orthorhombic SnS(100)/tetragonal Bi$_{2}$O$_{2}$Se(101) | r2SCAN+rVV10 with HSE06 band edges | valence offset (film less substrate) 0.995 eV | conduction offset (film less substrate) 1.28 eV
cubic CsBr(110)/tetragonal Si$_{3}$Ge(110) [diamond structure (100)], fit 2 | r2SCAN+rVV10 with HSE06 band edges | valence offset (film less substrate) -2.01 eV | conduction offset (film less substrate) 2.73 eV
cubic K$_{2}$SiF$_{6}$(111)/cubic RbF(100) | r2SCAN+rVV10 with HSE06 band edges | valence offset (film less substrate) -1.75 eV | conduction offset (film less substrate) 0.710 eV
P-3m1 ZrSe2(0001) on Fm-3m Mg2Si(111) | r2SCAN+rVV10 with HSE06 band edges | valence offset (film less substrate) -0.707 eV | conduction offset (film less substrate) -0.399 eV
monoclinic ZrS$_{3}$(001)/monoclinic TaON(100) | r2SCAN+rVV10 with HSE06 band edges | valence offset (film less substrate) 0.941 eV | conduction offset (film less substrate) -0.170 eV
orthorhombic GdScO$_{3}$(001)/rhombohedral BiFeO$_{3}$(11$\bar{2}$0), fit 2 | r2SCAN+rVV10 with HSE06 band edges (remark: 4f levels left out) | valence offset (film less substrate) -0.501 eV | conduction offset (film less substrate) 2.40 eV
orthorhombic Sr$_{2}$Sn(001)/TiO$_{2}$(100) [P4$_{2}$/mnm] | r2SCAN+rVV10 with HSE06 band edges | valence offset (film less substrate) 3.09 eV | conduction offset (film less substrate) 0.241 eV
rhombohedral SbI$_{3}$(10$\bar{1}$1)/tetragonal Zr$_{3}$GeO$_{8}$(001) | r2SCAN+rVV10 with HSE06 band edges | valence offset (film less substrate) 2.55 eV | conduction offset (film less substrate) -0.975 eV
rhombohedral NaLuS$_{2}$(10$\bar{1}$4)/α-NaFeO2-type KBiS$_{2}$(10$\bar{1}$1) | r2SCAN+rVV10 with HSE06 band edges | valence offset (film less substrate) -0.319 eV | conduction offset (film less substrate) 1.24 eV
cubic SrTe(100)/tetragonal CdZnTe$_{2}$(100) [zincblende (110)], fit 2 | r2SCAN+rVV10 with HSE06 band edges | valence offset (film less substrate) -0.453 eV | conduction offset (film less substrate) 0.215 eV
tetragonal K$_{2}$HgO$_{2}$(110)/hexagonal CdS(10$\bar{1}$0) | r2SCAN+rVV10 with HSE06 band edges | valence offset (film less substrate) -0.284 eV | conduction offset (film less substrate) 0.812 eV
orthorhombic perovskite BaPbO$_{3}$(110)/hexagonal AlN(10$\bar{1}$0) | r2SCAN+rVV10 with HSE06 band edges | valence offset (film less substrate) -0.144 eV | conduction offset (film less substrate) -5.27 eV
orthorhombic BaPdS$_{2}$(110)/hexagonal WSe$_{2}$(0001), fit 2 | r2SCAN+rVV10 with HSE06 band edges | valence offset (film less substrate) 0.483 eV | conduction offset (film less substrate) 0.270 eV
Pna21 ZnSiN2(100) on Pn-3m Cu2O(111) | r2SCAN+rVV10 with HSE06 band edges | valence offset (film less substrate) -1.27 eV | conduction offset (film less substrate) 1.65 eV
TiO$_{2}$(110) [P4$_{2}$/mnm]/hexagonal MoTe$_{2}$(0001), fit 2 | r2SCAN+rVV10 with HSE06 band edges | valence offset (film less substrate) -2.58 eV | conduction offset (film less substrate) -0.415 eV
scheelite-type CaZnF$_{4}$(112)/cubic GeTe(111) | r2SCAN+rVV10 with HSE06 band edges | valence offset (film less substrate) -5.26 eV | conduction offset (film less substrate) 2.28 eV
cubic InAs(110)/cubic Ca$_{3}$BiN(110) | r2SCAN+rVV10 with HSE06 band edges | valence offset (film less substrate) -0.583 eV | conduction offset (film less substrate) -1.00 eV
tetragonal GeO$_{2}$(110)/rhombohedral SrCN$_{2}$(01$\bar{1}$2), fit 2 | r2SCAN+rVV10 with HSE06 band edges | valence offset (film less substrate) -1.48 eV | conduction offset (film less substrate) -2.14 eV
cubic MgS(100)/cubic Xe(111) | r2SCAN+rVV10 with HSE06 band edges | valence offset (film less substrate) 2.29 eV | conduction offset (film less substrate) -0.843 eV
cubic C(100)/orthorhombic SrCO$_{3}$(101) | r2SCAN+rVV10 with HSE06 band edges | valence offset (film less substrate) 0.219 eV | conduction offset (film less substrate) -0.878 eV
cubic GaN(110)/hexagonal MoTe$_{2}$(0001) | r2SCAN+rVV10 with HSE06 band edges | valence offset (film less substrate) -0.855 eV | conduction offset (film less substrate) 0.941 eV
sulvanite-type Cu$_{3}$VSe$_{4}$(110)/cubic GaAs(110) | r2SCAN+rVV10 with HSE06 band edges | valence offset (film less substrate) -0.120 eV | conduction offset (film less substrate) 0.271 eV
rhombohedral RbSmSe$_{2}$(0001)/cubic Si(111), fit 2 | r2SCAN+rVV10 with HSE06 band edges (remark: 4f levels left out) | valence offset (film less substrate) 0.396 eV | conduction offset (film less substrate) 1.79 eV
tetragonal RbAgO(110)/α-CaF$_{2}$(110) | r2SCAN+rVV10 with HSE06 band edges | valence offset (film less substrate) 3.66 eV | conduction offset (film less substrate) -2.95 eV
Pnma Ca2GeO4(010) on I-42d CuGaS2(101) | r2SCAN+rVV10 with HSE06 band edges | valence offset (film less substrate) -3.12 eV | conduction offset (film less substrate) 0.145 eV
C2/m Al2O3(100) on Fd-3m ZnCr2O4(100) | r2SCAN+rVV10 with HSE06 band edges | valence offset (film less substrate) 0.677 eV | conduction offset (film less substrate) 3.06 eV
tetragonal CuInSe$_{2}$(101)/antifluorite K$_{2}$S(110) | r2SCAN+rVV10 with HSE06 band edges | valence offset (film less substrate) 1.27 eV | conduction offset (film less substrate) -1.34 eV
cubic ZnSe(110)/C54 RuAl$_{2}$(001), fit 2 | r2SCAN+rVV10 with HSE06 band edges | valence offset (film less substrate) -1.73 eV | conduction offset (film less substrate) 0.0163 eV
P-4m2 CdZnTe2(001) [zincblende (100)] on Amm2 BaTiO3(100) | r2SCAN+rVV10 with HSE06 band edges | valence offset (film less substrate) 3.10 eV | conduction offset (film less substrate) 1.12 eV
tetragonal LaOBr(001)/cubic Ge(100), fit 4 | r2SCAN+rVV10 with HSE06 band edges | valence offset (film less substrate) -3.34 eV | conduction offset (film less substrate) 1.01 eV
tetragonal Ba$_{2}$SnO$_{4}$(001)/tetragonal Bi$_{2}$OS$_{2}$(001) | r2SCAN+rVV10 with HSE06 band edges | valence offset (film less substrate) -0.715 eV | conduction offset (film less substrate) 2.77 eV
α-CaF$_{2}$(110)/orthorhombic MoO$_{3}$(100) | r2SCAN+rVV10 with HSE06 band edges | valence offset (film less substrate) 1.01 eV | conduction offset (film less substrate) 7.30 eV